DFT results

Within r²SCAN+rVV10, Mn cluster with 6 atoms on Ag(111) (most stable three-dimensional or standing geometry) is found to have a closest Mn···Mn contact within the cluster of 2.59 Å, a nearest-neighbor distance to a surface Ag atom of 2.63 Å, a total Bader charge of the cluster of 1.87 e, a μ$_{spin}$(cluster), Hirshfeld of 0.2 Bohr magnetons and an adhesion energy from a single-point free-cluster reference at the supported geometry (positive if bound) of 8.30 eV.
a 5-atom Mn cluster on TiN(111) terminated by a complete F layer at the positions of the next N layer (most stable three-dimensional or standing geometry) was studied in r²SCAN+rVV10 (remark: an idealized termination), where its closest Mn···Mn contact within the cluster equals 2.60 Å, its nearest-neighbor distance to a surface F atom equals 2.10 Å, its total Bader charge of the cluster equals 0.99 e, its μ$_{spin}$(cluster), Hirshfeld equals 3.7 Bohr magnetons and its adhesion energy from a single-point free-cluster reference at the supported geometry (positive if bound) equals 1.50 eV.